cubic SrTiO3, vacant Ti site by r2SCAN with HSE06 band edges (remark: The perfect crystal gains by a distortion that a defect or a carrier set off in another calculation, so it is probably unstable at 0 K, and these numbers are for the undistorted form) → transition level ε(2+/+) measured from the VBM 0.77 eV, transition level ε(2+/+) measured down from the CBM 2.57 eV, transition level ε(+/0) measured from the VBM 1.06 eV, donor ionization energy (+/0) 2.28 eV, transition level ε(0/4-) measured from the VBM 1.07 eV, transition level ε(0/4-) measured down from the CBM 2.27 eV
orthorhombic CuInZrSe3 [Cmcm], Cu-on-Zr antisite by HSE (remark: further charges may be stable) → acceptor ionization energy (0/-) 0.00 eV, transition level ε(0/-) measured down from the CBM 0.79 eV, transition level ε(-/2-) measured from the VBM 0.00 eV, transition level ε(-/2-) measured down from the CBM 0.79 eV, transition level ε(2-/3-) measured from the VBM 0.00 eV, transition level ε(2-/3-) measured down from the CBM 0.79 eV
monoclinic ordered ZnGeAs0.5P1.5 [C2], vacant P site, site 2b at 0 0.76 0.5 by DD-RSH-CAM → transition level ε(+/0) measured from the VBM 0.47 eV, donor ionization energy (+/0) 1.32 eV, acceptor ionization energy (0/-) 0.69 eV, transition level ε(0/-) measured down from the CBM 1.10 eV
tetragonal TiSn2O4 [P42/mbc], vacant O site, site 8g at 0.34 0.84 0.25 by DD-RSH-CAM (remark: further charges may be stable) → transition level ε(2+/+) measured from the VBM 0.97 eV, transition level ε(2+/+) measured down from the CBM 1.36 eV, transition level ε(+/0) measured from the VBM 1.53 eV, donor ionization energy (+/0) 0.80 eV
Cu2Ga2TeS3 [C2], Tm on Cu's site by r2SCAN with HSE06 band edges (remark: further charges may be stable; 4f levels left out) → transition level ε(2+/+) measured from the VBM 1.04 eV, transition level ε(2+/+) measured down from the CBM 0.73 eV, transition level ε(+/0) measured from the VBM 1.05 eV, donor ionization energy (+/0) 0.72 eV
anorthite (CaAl2Si2O8) [P-1], Al-on-Ca antisite, site 2i at 0.19 0.08 0.08 by HSE (remark: further charges may be stable) → transition level ε(+/-) measured from the VBM 5.02 eV, transition level ε(+/-) measured down from the CBM 1.70 eV
orthorhombic Ag2SnTeS2 [Imm2], Fe-for-Sn substitution by r2SCAN+rVV10 with HSE06 band edges (remark: further charges may be stable) → transition level ε(+/-) measured from the VBM 0.12 eV, transition level ε(+/-) measured down from the CBM 0.82 eV
tetragonal Ba3TiS5 [I4/mcm], vacant Ba site, site 8h at 0.16 0.66 0 by HSE → transition level ε(2+/0) measured from the VBM 0.72 eV, transition level ε(2+/0) measured down from the CBM 1.49 eV, transition level ε(0/2-) measured from the VBM 0.89 eV, transition level ε(0/2-) measured down from the CBM 1.32 eV
tetragonal ordered In0.5Al0.5N [I-42d], Si-for-Al substitution by HSE → transition level ε(+/0) measured from the VBM 2.51 eV, donor ionization energy (+/0) 0.03 eV
Ga3AlN4 [Pm], N on Al's site by DD-RSH-CAM → transition level ε(2+/+) measured from the VBM 1.10 eV, transition level ε(2+/+) measured down from the CBM 3.15 eV, transition level ε(+/0) measured from the VBM 2.37 eV, donor ionization energy (+/0) 1.88 eV, acceptor ionization energy (0/-) 2.49 eV, transition level ε(0/-) measured down from the CBM 1.76 eV
monoclinic Ba2GeTe2Se2 [P21/m], F-for-Te substitution, site 2e at 0.61 0.25 0.91 by r2SCAN+rVV10 with HSE06 band edges → transition level ε(+/0) measured from the VBM 0.73 eV, donor ionization energy (+/0) 0.83 eV, acceptor ionization energy (0/-) 0.76 eV, transition level ε(0/-) measured down from the CBM 0.80 eV
rhombohedral Cu6Hg3As4S12 [R3], Cu-on-As antisite, site 9b at 0.17 0.12 0.99 by r2SCAN with HSE06 band edges (remark: further charges may be stable) → transition level ε(-/2-) measured from the VBM 0.97 eV, transition level ε(-/2-) measured down from the CBM 0.28 eV
monoclinic BiSb3Te6 [Cm], N-for-Te substitution, site 2a at 0.77 0 0.59 by r2SCAN+rVV10 with HSE06 band edges → acceptor ionization energy (0/-) 0.00 eV, transition level ε(0/-) measured down from the CBM 0.52 eV
ilmenite-type MgSnO3 [R-3], Li-for-Mg substitution by r2SCAN with HSE06 band edges → acceptor ionization energy (0/-) 1.42 eV, transition level ε(0/-) measured down from the CBM 3.09 eV
alpha-GeTe [R3m], Er on Ge's site by r2SCAN+rVV10 with HSE06 band edges (remark: further charges may be stable; 4f levels left out) → transition level ε(+/0) measured from the VBM 0.72 eV, donor ionization energy (+/0) 0.00 eV
rutile SnO2, Al-for-Sn substitution by PBE0 → transition level ε(+/0) measured from the VBM 0.67 eV, acceptor ionization energy (0/-) 1.14 eV